Calculated properties

compound, symmetry, system, functional, result
C₈H₆O₄, "P1̄, No. 2", pressure: 2 GPa, HSE06+D3(BJ), lowest optical phonon at the zone centre (negative if imaginary) 74.82 cm⁻¹
HfFe₂O, "Cmmm, No. 65", ↑↑↓, HSE06, theoretical band gap 0.0 eV
ordered Si₀.₅Sn₀.₅, "P3̄m1, No. 164", uniaxial strain ε = +2% along [112̄0], GFN1-xTB (tight binding), volume 28 Å³ per atom
FeSnPb, "Ima2, No. 46", -, v2-sregTM, density of states within about 0.2 eV of the Fermi level 0.496 states/eV per atom; spin polarisation near the Fermi level -1.12 %; largest spin moment on one atom 2.156 μB